Crystal; Space group; Method; Result
CH₄N₂Se; P2₁2₁2; HSE06+BSE; "binding energy E_b of the lowest-energy direct exciton 1.631 eV; spectral position of the lowest-energy bright exciton 3.265 eV"
Rb₂NaNbO₄; I-42m; HSE06; calculated lowest direct bandgap 4.952 eV